[r2SCAN+rVV10] SrMgTe2 (#14): bulk modulus = 23 GPa
[r2SCAN+rVV10] NaLiZnGa2Te5 (#19): bulk modulus = 33 GPa
[r2SCAN meta-GGA] Ba2Ru2Cu4As3P2 (001) (#139): surface energy = 0.7 J/m²
[learned potential, on a structure that it relaxed and DFT didn't] PdZn3 (112) (#139), slab: large: adsorption energy of H by a learned potential, on a structure that it relaxed and DFT didn't = -0.03 eV, adsorption energy of CO by a learned potential, on a structure that it relaxed and DFT didn't = -0.54 eV, adsorption energy of H less that of CO by a learned potential, on a structure that it relaxed and DFT didn't = 0.52 eV
[r2SCAN meta-GGA] RbHf5Ti2N8 (#187): net moment = 0.0 μB per atom
[r2SCAN meta-GGA] Sr2La2Mg2TaSbO12 (R3), (10-17) surface (remark: may be polar): surface energy = 1.4 J/m²
[r2SCAN meta-GGA] Ba2Sc3Sn2O2 (#139): bulk modulus = 65 GPa
[r2SCAN meta-GGA] K2TiO3 (#64): energy of formation = -2.7 eV per atom [experiment: K2TiO3 (Cmcm): formation enthalpy = -2.781 eV/atom]
[r2SCAN+rVV10] CuHg2Te2I (Cmc21): volume = 32 Å³ per atom
[r2SCAN meta-GGA] Mo15Se19 (#176), neutral V_Se: change of the net moment by a vacancy = 0.00 μB
[r2SCAN meta-GGA] Ba2La2Cu2Ti2O11 (#123): energy of formation = -3.0 eV per atom
[r2SCAN+rVV10] MgGa2I8 (C2/m), (201) surface: surface energy = 0.1 J/m²